## 2H-CuAlO2 (space group P63/mmc), neutral Cu vacancy, 32-atom cell, from the pure elements
PBE results
formation enthalpy: 1.14 eV

## Lu3GaO6 (space group R-3), neutral O vacancy (site 1 of 2), 40-atom cell, from the pure elements
SevenNet-0 (machine-learned potential) results
formation enthalpy: 6.25 eV

## GdSb (space group Fm-3m), neutral Sb vacancy, 32-atom cell, Sb-rich
PBEsol results
formation enthalpy: 3.10 eV

## Co2FeAl (space group Fm-3m), neutral Al vacancy, 32-atom cell, from the pure elements
PBEsol results
formation enthalpy: 3.56 eV